DFT results

We ran HSE06 on r²SCAN geometries on an O atom (bonded to 2 In, 1 Ga and 1 Zn; 2.84 Å from the defect) at an O vacancy (charge 0; the missing O was bonded to 2 Ga and 1 Zn; nearest metals Ga at 2.1 Å, Ga at 2.4 Å, Zn at 2.6 Å, In at 3.6 Å and In at 3.6 Å) in low-density non-crystalline InGaZnO4 (mass density 4.75 g/cm³) (remark: such values missed their lab check; a learned potential made the glass) and found that its quadrupole coupling C_Q of ¹⁷O is 4.81 MHz.